Simulation summary

When normal-density amorphous SiO2 prepared by bond switching with a single Ag interstitial (charge q = 0, average of all cells) is calculated with DD-PBE0 on r²SCAN geometries (remark: not checked against measurements; the glass is a bond-switching model; a lower path may be missing), the barrier to diffuse 10 Å from its lowest-energy site is 1.02 eV.
When an K atom dissolved interstitially in amorphous HfSiO4 (charge q = +1, average of all cells) is calculated with PBEsol on r²SCAN geometries (remark: not checked against measurements; a learned potential made the glass; a lower path may be missing), the barrier to diffuse 10 Å from its lowest-energy site is 2.50 eV.
We ran DD-PBE0 on r²SCAN geometries on one Sc interstitial in porous carbon-doped oxide (SiCOH) with a methyl-to-Si ratio of 2/3 (charge q = +1, average of all cells) (remark: not checked against measurements; the glass is a bond-switching model; a lower path may be missing; a saddle is unconfirmed) and found that its barrier to diffuse 10 Å from its lowest-energy site is 3.22 eV.
We ran PBEsol on r²SCAN geometries on an Ga atom dissolved interstitially in amorphous Al3O3N (charge q = +1, average of all cells) (remark: not checked against measurements; a learned potential made the glass; a lower path may be missing) and found that its barrier to diffuse 10 Å from its lowest-energy site is 2.77 eV.